First-principles data

La2Ge2S3OCl2 (space group No. 6) by GGA-PBEsol -> lowest Γ-point phonon frequency excluding acoustic modes (imaginary reported as negative) 36.29 cm-1
GePTe3 (space group No. 148), +3% biaxial strain in the (0001) plane by vdW-DF3-opt2 -> lowest Γ-point phonon frequency excluding acoustic modes (imaginary reported as negative) 48.53 cm-1
Ti2Sn (space group No. 194), +3% biaxial strain in the (0001) plane by GGA-PBEsol -> lowest Γ-point phonon frequency excluding acoustic modes (imaginary reported as negative) 82.72 cm-1
VZr2S3Se3 (space group No. 156) by rVV10 -> lowest Γ-point phonon frequency excluding acoustic modes (imaginary reported as negative) 24.91 cm-1
Zn2Sn2S3Se (space group No. 8) by r²SCAN -> lowest Γ-point phonon frequency excluding acoustic modes (imaginary reported as negative) 37.33 cm-1, average high-frequency dielectric constant 7.546, directionally averaged long-wavelength refractive index 2.747
In2CdF4 (space group No. 139), +3.6% biaxial strain in the (001) plane, other dimensions held by LDA -> lowest Γ-point phonon frequency excluding acoustic modes (imaginary reported as negative) 48.76 cm-1
AgSn2 (space group No. 140) by r²SCAN -> lowest Γ-point phonon frequency excluding acoustic modes (imaginary reported as negative) 14.20 cm-1
LiCaBN2 (space group No. 119) by GGA-PBEsol -> lowest Γ-point phonon frequency excluding acoustic modes (imaginary reported as negative) 115.6 cm-1, average high-frequency dielectric constant 3.203, directionally averaged long-wavelength refractive index 1.790, birefringence Δn (n_e − n_o) 0.195
MgLaCu2 (space group Fm-3m), +3.6% biaxial strain in the (111) plane, other dimensions held by GGA-PBEsol -> lowest Γ-point phonon frequency excluding acoustic modes (imaginary reported as negative) 45.41 cm-1
Al4NPAs2 (space group P-42m), -1% biaxial strain in the (001) plane by GFN1-xTB (tight binding) -> lowest Γ-point phonon frequency excluding acoustic modes (imaginary reported as negative) 70.73 cm-1
In4GaP4As (space group No. 119), at 1 GPa by PET-OMAD-S (machine-learned potential) -> lowest Γ-point phonon frequency excluding acoustic modes (imaginary reported as negative) 45.43 cm-1
Ba2Sr3Pd (space group No. 71), -0.8% biaxial strain in the (001) plane by GGA-PBEsol -> lowest Γ-point phonon frequency excluding acoustic modes (imaginary reported as negative) 30.05 cm-1
chalcopyrite MgSnP2 by GGA-PBEsol -> lowest Γ-point phonon frequency excluding acoustic modes (imaginary reported as negative) 80.40 cm-1
sulphuryl chloride (space group No. 43) by rVV10 -> lowest Γ-point phonon frequency excluding acoustic modes (imaginary reported as negative) -28.58 cm-1
CoCu2In2 (space group No. 156), at 8 GPa by PET-OMat-S (machine-learned potential) -> lowest Γ-point phonon frequency excluding acoustic modes (imaginary reported as negative) 115.5 cm-1
CdSnO2 (space group I-42d), on the lattice of CdZnO2 by GGA-PBEsol -> lowest Γ-point phonon frequency excluding acoustic modes (imaginary reported as negative) -194.2 cm-1
BeCuSn2As4 (space group I-42m) by GGA-PBEsol -> lowest Γ-point phonon frequency excluding acoustic modes (imaginary reported as negative) 67.32 cm-1
Ta3Mo2 (space group No. 166) by GGA-PBEsol -> lowest Γ-point phonon frequency excluding acoustic modes (imaginary reported as negative) 140.6 cm-1
ScCo2Sn (space group Fm-3m), at 5 GPa by PET-OMat-S (machine-learned potential) -> lowest Γ-point phonon frequency excluding acoustic modes (imaginary reported as negative) 194.4 cm-1
Mg3Zn4Se7 (space group No. 146) by HSE -> lowest Γ-point phonon frequency excluding acoustic modes (imaginary reported as negative) 71.43 cm-1
Ti3S2Se4 (space group No. 156), -1% biaxial strain in the (0001) plane by rVV10 -> lowest Γ-point phonon frequency excluding acoustic modes (imaginary reported as negative) 24.88 cm-1
aluminium tantalate (space group No. 216), on the lattice of AlVO4 by GGA-PBEsol -> lowest Γ-point phonon frequency excluding acoustic modes (imaginary reported as negative) -215.0 cm-1
tantalum diboride (space group No. 59) by LDA -> lowest Γ-point phonon frequency excluding acoustic modes (imaginary reported as negative) 143.2 cm-1
Ba2IrZnO6 (space group Fm-3m), +2% biaxial strain in the (001) plane, other dimensions held by PET-OMat-S (machine-learned potential) (remark: not the ground state) -> lowest Γ-point phonon frequency excluding acoustic modes (imaginary reported as negative) 71.00 cm-1
Ta2Zr3 (space group No. 69), on the lattice of Ta2Nb3 by r²SCAN -> lowest Γ-point phonon frequency excluding acoustic modes (imaginary reported as negative) 13.65 cm-1
LiLa2AuO2Se2 (space group No. 115) by r²SCAN+D3(BJ)-ATM -> lowest Γ-point phonon frequency excluding acoustic modes (imaginary reported as negative) 22.98 cm-1, average high-frequency dielectric constant 6.864, directionally averaged long-wavelength refractive index 2.620
CaPdCu2 (space group No. 160) by HSE -> lowest Γ-point phonon frequency excluding acoustic modes (imaginary reported as negative) 79.47 cm-1
Ba2Sr2P2O (space group No. 139), +1% biaxial strain in the (001) plane by HSE -> lowest Γ-point phonon frequency excluding acoustic modes (imaginary reported as negative) 50.31 cm-1
Al2Ga2SbAs3 (space group No. 25) by GGA-PBEsol -> lowest Γ-point phonon frequency excluding acoustic modes (imaginary reported as negative) 53.39 cm-1
Zr2Al (space group I4/mcm), +4.5% uniaxial strain along [100], other dimensions held by HSE -> lowest Γ-point phonon frequency excluding acoustic modes (imaginary reported as negative) 82.79 cm-1
MgZn3S2Se2 (space group R3m), +1% uniaxial strain along [0001] by GGA-PBEsol -> lowest Γ-point phonon frequency excluding acoustic modes (imaginary reported as negative) 43.81 cm-1, average high-frequency dielectric constant 6.113, directionally averaged long-wavelength refractive index 2.473, birefringence Δn (n_e − n_o) -0.010
BaWAs3 (space group No. 12), at 4.5 GPa by r²SCAN -> lowest Γ-point phonon frequency excluding acoustic modes (imaginary reported as negative) 53.04 cm-1